DFT results

r2SCAN predicts that KCu4S4 (space group I4/mmm) has a mean atomic volume of 18.6 Å³/atom.
PBEsol+DMFT at 600 K predicts that monoclinic NaNiMnO4 (space group P21/m) (double counting: following, kelvin: 600) has a share of the density of states projected onto magnetic ions at the poorer edge of that gap of 0.0 %.
r2SCAN gives Cs2MgFe(CN)6 (space group Fm-3m) a computed band gap of 4.62 eV.
r2SCAN+D4 predicts that triclinic PNH3Cl3 (space group P1) (NM calculation) has a volumetric mass density of 1.90 g/cm³.
DD-r2SCANH predicts that Ca2Al2(B2O5)(BO3)2 (space group P-1) has a DD-r²SCANH direct–fundamental gap difference E_g,dir − E_g of 0.07 eV.
PBE gives RbLiF2 (space group C2/c) a volumetric mass density of 3.26 g/cm³, an E_hull (compound itself excluded from the hull) of 1 meV/atom and a cohesive energy of the solid of 3.98 eV/atom.
GW (G0W0@r2SCAN) predicts that tetragonal KLiS (space group P4/nmm) has a computed band gap of 5.17 eV.
r2SCAN gives monoclinic TlAuS2 (space group C2/c) a mean atomic volume of 28.4 Å³/atom.
r2SCAN+rVV10 predicts that monoclinic Al3SbSe4 (space group P21/m) has a magnetic moment per atom of 0.00 μB per atom.
r2SCAN predicts that cubic ScAgSn (space group F-43m) (NM calculation) has a computed band gap of 0.00 eV.
HSE06 predicts that hexagonal Rb2LiScF6 (space group P63mc) has a computed smallest direct band-gap energy E_g,dir of 9.40 eV.
r2SCAN predicts that hexagonal PbNbSe2 (space group P-6m2) has a shear modulus G of 23 GPa and a Young's modulus E of 62 GPa.
r2SCAN gives monoclinic V5S8 (space group C2/m) a mean atomic volume of 17.4 Å³/atom.
HSE06 predicts that rhombohedral TlCaF3 (space group R3c) has a magnetic moment per atom of 0.00 μB per atom.
r2SCAN+rVV10 predicts that orthorhombic LiYbAs (space group Pnma) has a mean atomic volume of 19.5 Å³/atom.
r2SCAN predicts that monoclinic La2Fe2P2N (space group C2/m) has a magnetic moment per atom of 0.00 μB per atom.